DFT results

With r2SCAN+SOC, we obtain for TiTaRu2 (Cmcm) (remark: doubtful: the average over energy may be far from the value at the Fermi level itself, and can even change the other way) a density of states within about 0.2 eV of the Fermi energy of 0.911 states/eV per atom.
With HSEsol, we obtain for ZrIn3 (I4/mmm, no. 139) (+1.2% biaxial strain in the (001) plane) a density of states within about 0.2 eV of the Fermi energy of 0.312 states/eV per atom, an average band velocity magnitude at E_F of 7.351 10⁵ m/s, a strain energy E_s of 3.701 meV per atom and a mean in-plane normal stress in the tension-positive convention of 2.432 GPa.
With HSE06, we obtain for ZrAgGa2 (P4/mmm, no. 123) (+1.5% biaxial strain in the (001) plane) a density of states within about 0.2 eV of the Fermi energy of 0.287 states/eV per atom, an average band velocity magnitude at E_F of 7.778 10⁵ m/s, a strain energy E_s of 3.865 meV per atom and a mean in-plane normal stress in the tension-positive convention of 2.410 GPa.
Calculations on Pd2AgSn2 (P3m1, no. 156) with LAK yield a density of states within about 0.2 eV of the Fermi energy of 0.279 states/eV per atom.